DFT results

Compound, Symmetry, Case, Method, Remark, Result
SrAu6Ge, R-3m, "(11-20) slab, 6.9 Å thick layer", PET-OMat-S (machine-learned potential), -, surface energy per unit area 0.60 J/m^2
NbV2C2, R-3m, "(11-20) surface, 7.5 Å film", r²SCAN, -, calculated E_gap 0.00 eV
Ba3RaF8, Pm-3m, -, r²SCAN, -, "hole effective mass mh* harmonically averaged over directions 3.036 m_e; Hill-averaged shear modulus GH 24.68 GPa; VRH-averaged elastic modulus E 65.05 GPa; energy of mixing ΔE_mix (reference states: RaF2 and BaF2, both in space group Fm-3m) 2.537 meV per atom; νH 0.318; vL (polycrystal) 4.141 km s⁻¹"
Ta10IrPd, P-1, -, MS0, -, calculated E_gap 0.00 eV
LaNiAs2, P4/nmm, "(100) slab, 9.9 Å thick layer", mBEEF, -, electronic density of states near the Fermi level (within about 0.2 eV) 0.728 states/eV per atom
BeCd3S4, I-42m, "(100) slab, 14.0 Å thick layer", WC, -, conduction band minimum below the vacuum level 5.35 eV
YF3, P-3c1, "V_F^{0} (next to 6 F and 3 Y), 24 atoms per supercell", PBEsol, -, total magnetization of the cell 1 μB; maximum local spin moment 0.074 μB
Ti4Ir3, P6_3/m, "(0001) slab, 11.0 Å thick layer", HSE06, -, workfunction 4.34 eV
Be2SnGeP4, I-4, "(100) surface, 5.3 Å film", HSE06, "doubtful: the cells may differ in a second way, such as a distortion that only some of them made, so their differences needn't come from the stated change", conduction band minimum below the vacuum level 4.39 eV
SrPd4Bi2, -, "thin film exposing the (001) face, approximately 11 Å thick, indexed in the ordered unit cell, with Sb on the outermost Bi sites", PBEsol, -, electronic density of states near the Fermi level (within about 0.2 eV) 0.632 states/eV per atom
MgNbCo2, Fm-3m, -, HISS, -, calculated E_gap 0.00 eV
In7GaP7As, Pm, "V_In^{0} (site 4 of 7), 32-site supercell, all Δμ = 0 relative to the elemental phases", MS-PBEl, doubtful: it includes the strain energy of another functional's geometry, ΔEf 3.55 eV
Ta4VC5, I4/mmm, "P_C (next to 6 Ta), 1 in every 25 substituted", HSE06, doubtful: it includes the strain energy of another functional's geometry, ΔE_sub 2.10 eV
Ta2NbN3, Amm2, "O_N (next to 6 Ta), O doping level: 16.7%", r²SCAN, -, "lattice constant a 2.906 angstrom; lattice constant b 2.942 angstrom; c 15.28 angstrom; doped-site bond distance d_avg, averaged over the 6 nearest neighbours 2.251 angstrom; change in cell volume per atom 0.493 %"
Cu2BSe3, Cmc2_1, "(100) slab, 16.4 Å thick layer", PBEsol, -, surface energy per unit area 0.39 J/m^2
Ti4Rh5Cu, P4/mmm, "Au_Cu, 1 in every 4 substituted", PBEsol, -, ΔE_sub 0.35 eV